DFT results

Within DFT-PBEsol, ordered Hf₂Si₂PI₀.₅Cl₀.₅ in I4mm is found to have a mass per unit volume of 8.232 g cm⁻³, an average distance from each atom to its closest neighbor of 2.633 angstrom, an a of 5.003 angstrom, a c-axis length of 16.94 angstrom, a mean nearest-neighbour (NN) distance of iodine for a coordination number of 13 of 3.173 angstrom and a mean nearest-neighbour (NN) distance of chlorine for a coordination number of 13 of 3.217 angstrom.
Within DFT-PBEsol, LiAgNb₂Te₆ in C2/m is found to have a mass per unit volume of 7.201 g cm⁻³, an average distance from each atom to its closest neighbor of 2.780 angstrom, an a of 15.29 angstrom, a unit cell dimension b of 3.636 angstrom, a c-axis length of 8.847 angstrom and a lattice angle β of the conventional cell of 90.78 deg.
Within DFT-PBE, Mg₅Al₂ in C2/m is found to have a mass per unit volume of 1.938 g cm⁻³, an average distance from each atom to its closest neighbor of 2.884 angstrom, an a of 15.47 angstrom, a unit cell dimension b of 6.075 angstrom, a c-axis length of 7.197 angstrom and a lattice angle β of the conventional cell of 117.3 deg.
Within DFT-PBE, Ag7AuZn8 in Pm-3m is found to have a mass per unit volume of 9.485 g cm⁻³, an average distance from each atom to its closest neighbor of 2.753 angstrom, an a of 6.368 angstrom, a mean nearest-neighbour (NN) distance of silver for a coordination number of 8 of 2.759 angstrom and a mean nearest-neighbour (NN) distance of gold for a coordination number of 8 of 2.748 angstrom.
ordered Sn₀.₅Ge₀.₅ in I4̄m2 was studied in DFT-PBE, where its mass per unit volume equals 5.297 g cm⁻³, its average distance from each atom to its closest neighbor equals 2.691 angstrom, its mean nearest-neighbour (NN) distance of germanium for a coordination number of 4 equals 2.691 angstrom and its mean nearest-neighbour (NN) distance of tin for a coordination number of 4 equals 2.691 angstrom.
Na₃Y₂InS₆ in C2/m was studied in DFT-PBEsol, where its mass per unit volume equals 3.534 g cm⁻³, its average distance from each atom to its closest neighbor equals 2.720 angstrom, its a equals 6.732 angstrom, its unit cell dimension b equals 11.66 angstrom, its c-axis length equals 6.998 angstrom and its lattice angle β of the conventional cell equals 108.7 deg.
Cd₃Ag₃In₂ in Fmmm was studied in DFT-r2SCAN, where its mass per unit volume equals 9.167 g cm⁻³, its average distance from each atom to its closest neighbor equals 3.038 angstrom, its a equals 8.498 angstrom, its unit cell dimension b equals 8.687 angstrom, its c-axis length equals 8.740 angstrom and its mean nearest-neighbour (NN) distance of silver for a coordination number of 12 equals 3.055 angstrom.
Within DFT-PBE, CdTl₃InAs₄Se in R3m is found to have a mass per unit volume of 6.483 g cm⁻³, an average distance from each atom to its closest neighbor of 2.707 angstrom, an a of 4.456 angstrom, a c-axis length of 54.48 angstrom, a mean nearest-neighbour (NN) distance of indium for a coordination number of 4 of 2.704 angstrom and a mean nearest-neighbour (NN) distance of thallium for a coordination number of 4 of 2.739 angstrom.
Within DFT-PBEsol, γ-Si₂GeN₄ is found to have a mass per unit volume of 4.939 g cm⁻³, an average distance from each atom to its closest neighbor of 1.880 angstrom, an a of 7.922 angstrom, a mean nearest-neighbour (NN) distance of silicon for a coordination number of 4 of 1.892 angstrom and a mean nearest-neighbour (NN) distance of germanium for a coordination number of 4 of 1.875 angstrom.
MnFeTa₂O₈ in Cm was studied in DFT-PBE, where its mass per unit volume equals 6.412 g cm⁻³, its average distance from each atom to its closest neighbor equals 1.910 angstrom, its a equals 12.62 angstrom, its unit cell dimension b equals 3.903 angstrom, its c-axis length equals 6.619 angstrom and its lattice angle β of the conventional cell equals 107.4 deg.
Within DFT-r2SCAN, calcium triphosphide in C2/m is found to have a mass per unit volume of 2.725 g cm⁻³, an average distance from each atom to its closest neighbor of 2.363 angstrom, an a of 8.662 angstrom, a unit cell dimension b of 7.231 angstrom, a c-axis length of 5.623 angstrom and a lattice angle β of the conventional cell of 113.0 deg.
Within DFT-PBEsol, YInSc3AlN6 in Cm is found to have a mass per unit volume of 5.382 g cm⁻³, an average distance from each atom to its closest neighbor of 2.164 angstrom, an a of 10.46 angstrom, a unit cell dimension b of 3.183 angstrom, a c-axis length of 9.219 angstrom and a lattice angle β of the conventional cell of 115.3 deg.
Within DFT-r2SCAN, ordered Sn₀.₂₅Ge₀.₇₅S₁.₅Se₀.₅ in P1 is found to have a mass per unit volume of 3.595 g cm⁻³, an average distance from each atom to its closest neighbor of 2.264 angstrom, an a of 6.166 angstrom, a unit cell dimension b of 6.274 angstrom, a c-axis length of 8.263 angstrom and a mean nearest-neighbour (NN) distance of tin for a coordination number of 4 of 2.449 angstrom.
Within DFT-PBEsol, CoCuFe4O8 in F-43m is found to have a mass per unit volume of 6.072 g cm⁻³, an average distance from each atom to its closest neighbor of 1.900 angstrom, an a of 8.033 angstrom, a mean nearest-neighbour (NN) distance of copper for a coordination number of 4 of 1.932 angstrom and a mean nearest-neighbour (NN) distance of cobalt for a coordination number of 4 of 1.879 angstrom.
Within DFT-PBE, LaScTaNbO8 in I-4 is found to have a mass per unit volume of 6.337 g cm⁻³, an average distance from each atom to its closest neighbor of 1.967 angstrom, an a of 5.246 angstrom, a c-axis length of 11.15 angstrom, a mean nearest-neighbour (NN) distance of niobium for a coordination number of 4 of 1.883 angstrom and a mean nearest-neighbour (NN) distance of tantalum for a coordination number of 4 of 1.893 angstrom.
TiPtSe₄ in C2/m was studied in PBE+D3(BJ), where its mass per unit volume equals 7.440 g cm⁻³, its average distance from each atom to its closest neighbor equals 2.543 angstrom, its a equals 12.73 angstrom, its unit cell dimension b equals 3.618 angstrom, its c-axis length equals 6.076 angstrom and its lattice angle β of the conventional cell equals 117.0 deg.
Within DFT-PBEsol, Fe₂PdCo₃Ni₃ in P31m is found to have a mass per unit volume of 9.450 g cm⁻³, an average distance from each atom to its closest neighbor of 2.446 angstrom, an a of 4.356 angstrom, a c-axis length of 6.106 angstrom, a mean nearest-neighbour (NN) distance of iron for a coordination number of 12 of 2.514 angstrom and a mean nearest-neighbour (NN) distance of palladium for a coordination number of 12 of 2.529 angstrom.
defect chalcopyrite cadmium aluminum selenide was studied in DFT-r2SCAN, where its mass per unit volume equals 4.389 g cm⁻³, its average distance from each atom to its closest neighbor equals 2.437 angstrom, its a equals 5.820 angstrom, its c-axis length equals 10.77 angstrom and its mean nearest-neighbour (NN) distance of aluminum for a coordination number of 4 equals 2.401 angstrom. When it is measured, the density is 4.5 g/cm³ (tetragonal, chalcopyrite type) and a = 5.75 Å (tetragonal, chalcopyrite type).
Within DFT-r2SCAN, La2Zn6Pb3Si in P-6m2 is found to have a mass per unit volume of 8.095 g cm⁻³, an average distance from each atom to its closest neighbor of 2.821 angstrom, an a of 5.903 angstrom, a c-axis length of 8.971 angstrom, a mean nearest-neighbour (NN) distance of silicon for a coordination number of 6 of 2.626 angstrom and a mean nearest-neighbour (NN) distance of lead for a coordination number of 6 of 2.884 angstrom.
Within DFT-PBE, Y₂ScSb₃ in Immm is found to have a mass per unit volume of 5.720 g cm⁻³, an average distance from each atom to its closest neighbor of 3.019 angstrom, an a of 4.315 angstrom, a unit cell dimension b of 6.123 angstrom, a c-axis length of 12.92 angstrom and a mean nearest-neighbour (NN) distance of yttrium for a coordination number of 6 of 3.079 angstrom.
ordered MgSi₀.₅Ge₀.₅O₃ in Cm was studied in DFT-PBEsol, where its mass per unit volume equals 3.886 g cm⁻³, its average distance from each atom to its closest neighbor equals 1.754 angstrom, its a equals 12.63 angstrom, its unit cell dimension b equals 2.966 angstrom, its c-axis length equals 5.697 angstrom and its lattice angle β of the conventional cell equals 100.9 deg.
Within DFT-r2SCAN, YTh₃N₄ in Pm3̄m is found to have a mass per unit volume of 10.44 g cm⁻³, an average distance from each atom to its closest neighbor of 2.557 angstrom, an a of 5.114 angstrom, a mean nearest-neighbour (NN) distance of thorium for a coordination number of 6 of 2.557 angstrom and a mean nearest-neighbour (NN) distance of yttrium for a coordination number of 6 of 2.557 angstrom.
spinel MgRh2O4 in Fd-3m was studied in DFT-PBE, where its mass per unit volume equals 6.096 g cm⁻³, its average distance from each atom to its closest neighbor equals 2.036 angstrom, its a equals 8.622 angstrom and its mean nearest-neighbour (NN) distance of magnesium for a coordination number of 4 equals 2.022 angstrom. Experimentally, it has a = 8.53 Å (spinel).
Sc₄CuAgAl₂ in P4/mmm was studied in DFT (LDA), where its mass per unit volume equals 4.641 g cm⁻³, its average distance from each atom to its closest neighbor equals 2.848 angstrom, its mean nearest-neighbour (NN) distance of copper for a coordination number of 8 equals 2.830 angstrom and its mean nearest-neighbour (NN) distance of silver for a coordination number of 8 equals 2.902 angstrom.